When the complex formed by silicon incorporated on the hafnium sublattice and silicon incorporated on the hafnium sublattice (SiHf–SiHf) in ferroelectric orthorhombic HfO₂ (charge -1, spin 1/2, about C1 symmetry, nucleus: O with 2 Si at 1.69 to 1.81 Å and 1 Hf at 2.53 Å, 1.69 Å from the atom with the most spin) is calculated with HSE06 (remark: this charge is never the stable one; the electron may be partly the host's own), the ¹⁷O Fermi contact term is -82.7 MHz, the A_dip(¹⁷O) (A∥ = A_iso + 2A_dip) is -7.98 MHz, the Voronoi spin population of the atom is 0.054 electrons, the PAW-sphere s spin population of the atom is 0.009 electrons and the p contribution to the site's PAW-sphere spin magnetisation is 0.034 electrons.